1. In4Pt2RhBa [R-3m]: r2SCAN meta-GGA 5p orbital population per Ba atom (occupied states) 5.9, occupied Ba 5p band centre relative to EF -13.89 eV, 4d orbital population per Rh atom (occupied states) 8.5, occupied Rh 4d band centre relative to EF -2.12 eV, 5d orbital population per Pt atom (occupied states) 9.1, occupied Pt 5d band centre relative to EF -3.23 eV
2. LaBiO2Cl2 [P4mm]: r2SCAN meta-GGA 6p orbital population per Bi atom (occupied states) 1.3, mean energy of the filled bismuth 6p states measured from the valence band edge -2.97 eV, 2p orbital population per O atom (occupied states) 4.9, mean energy of the filled oxygen 2p states measured from the valence band edge -1.74 eV, 3p orbital population per Cl atom (occupied states) 5.5, mean energy of the filled chlorine 3p states measured from the valence band edge -1.66 eV
3. InIr5Nb4 [P4/mmm]: r2SCAN meta-GGA 5p orbital population per In atom (occupied states) 2.2, occupied In 5p band centre relative to EF -4.64 eV
4. C17H16BrNO3S [P-1]: r2SCAN+rVV10 2p orbital population per C atom (occupied states) 2.8, mean energy of the filled carbon 2p states measured from the valence band edge -5.13 eV, 1s orbital population per H atom (occupied states) 0.7, mean energy of the filled hydrogen 1s states measured from the valence band edge -5.80 eV, 2p orbital population per O atom (occupied states) 4.7, mean energy of the filled oxygen 2p states measured from the valence band edge -4.09 eV
5. Tl3Li2Br5 [Immm]: r2SCAN+rVV10 6s orbital population per Tl atom (occupied states) 1.9, mean energy of the filled thallium 6s states measured from the valence band edge -3.65 eV, 6p orbital population per Tl atom (occupied states) 0.8, 4p orbital population per Br atom (occupied states) 5.5, mean energy of the filled bromine 4p states measured from the valence band edge -1.67 eV
6. MoCeBO6 [P21/c]: r2SCAN+U 5d orbital population per Ce atom (occupied states) 1.0, mean energy of the filled cerium 5d states measured from the valence band edge -5.25 eV, 4f orbital population per Ce atom (occupied states) 1.2, mean energy of the filled cerium 4f states measured from the valence band edge -0.26 eV, 4d orbital population per Mo atom (occupied states) 3.3, mean energy of the filled molybdenum 4d states measured from the valence band edge -6.12 eV
7. Pd2CaGe2 [P4/nmm]: r2SCAN meta-GGA 4d orbital population per Pd atom (occupied states) 9.3, occupied Pd 4d band centre relative to EF -3.70 eV, 4s orbital population per Ge atom (occupied states) 1.5, occupied Ge 4s band centre relative to EF -8.80 eV, 4p orbital population per Ge atom (occupied states) 3.0, occupied Ge 4p band centre relative to EF -3.25 eV
8. InTi2Zr2 [I4/mmm]: r2SCAN meta-GGA 5p orbital population per In atom (occupied states) 2.3, occupied In 5p band centre relative to EF -2.85 eV
9. Zn3AgBa [Fmm2]: r2SCAN meta-GGA 5p orbital population per Ba atom (occupied states) 6.0, occupied Ba 5p band centre relative to EF -13.78 eV, 4d orbital population per Ag atom (occupied states) 9.9, occupied Ag 4d band centre relative to EF -5.09 eV, 3d orbital population per Zn atom (occupied states) 10, occupied Zn 3d band centre relative to EF -7.46 eV
10. Sr2MgSe3 [Pnma]: r2SCAN+rVV10 4p orbital population per Se atom (occupied states) 5.4, mean energy of the filled selenium 4p states measured from the valence band edge -1.57 eV
11. Ga2Ba2KF11 [I4/mmm]: r2SCAN meta-GGA 4p orbital population per Ga atom (occupied states) 0.5, mean energy of the filled gallium 4p states measured from the valence band edge -2.57 eV, 2p orbital population per F atom (occupied states) 5.7, mean energy of the filled fluorine 2p states measured from the valence band edge -1.02 eV
12. Ba2Au3P [Pmm2]: r2SCAN meta-GGA 5p orbital population per Ba atom (occupied states) 6.0, occupied Ba 5p band centre relative to EF -13.84 eV, 5d orbital population per Au atom (occupied states) 9.8, occupied Au 5d band centre relative to EF -4.62 eV, 3p orbital population per P atom (occupied states) 4.4, occupied P 3p band centre relative to EF -2.93 eV